Q: What does r2SCAN+rVV10 give for CeAg2Br8 [C2/m]?
A: The 300 K effective density of valence-band states NV is 2.7e+20 cm^-3 and the E(VB) − E(VB−1) is 0.00 eV.

Task: estimate the HSE06 result for RbAg2MnCl8 [P-1, No. 2].
Answer: magnitude of the largest Mn magnetic moment within atomic spheres 3.74 μ_B, magnitude of the largest Ag magnetic moment within atomic spheres 0.40 μ_B and magnitude of the largest Cl magnetic moment within atomic spheres 0.23 μ_B

Q: What does r2SCAN give for Hf8MoPt2 [C2/m]?
A: The mean atomic volume is 21 Å^3/atom.

Q: What does r2SCAN+U+rVV10 give for Fr2MnCl5 [I4mm, No. 107]?
A: The Mn–Cl nearest-neighbor distance is 2.30 Å and the Fr–Cl nearest-neighbor distance is 3.62 Å.

Q: What does r2SCAN give for BaMg2AuGe [I4mm, No. 107]?
A: The unscreened plasma energy of the conduction electrons is 4.12 eV, the minimum unscreened plasma energy over polarizations is 3.82 eV, the percentage of solar radiation absorbed by an opaque slab is 47 %, the visible transmittance T_vis at a film thickness of 10 nm is 22 %, the hyperbolic window width is 0.00 eV and the absorptive part ε2 of the interband dielectric function averaged from 800 to 2500 nm is 14.

Q: What does r2SCAN give for NbWCrMn [F-43m, No. 216]?
A: The second-order elastic constant C11 is 506 GPa, the second-order elastic constant C12 is 143 GPa and the second-order elastic constant C44 is 91.8 GPa.

Task: estimate the r2SCAN result for Ba2Pd6InAs [R-3m].
Answer: mean atomic volume 23 Å^3/atom

Q: What does r2SCAN+rVV10 give for the 119Sn Mössbauer spectrum of Ca3Sn4Te8 [C2/m]?
A: The average Mössbauer isomer shift (IS) referenced to CaSnO3 or SnO2 is 3.16 mm/s.